When Pt₃SnTe₈ in P2/m, No. 10 is calculated with MACE-MPA-0 (machine-learned potential), the E − E(P-3m1 ordering) is 2.575 meV per atom.
When MnFe in P-6m2 (P-6m2 order with 64% unlike pairs) is calculated with rev-vdW-DF2 (remark: doubtful: it includes the strain energy of another functional's geometry), the E − E(P-3m1 ordering) is 433.5 meV per atom.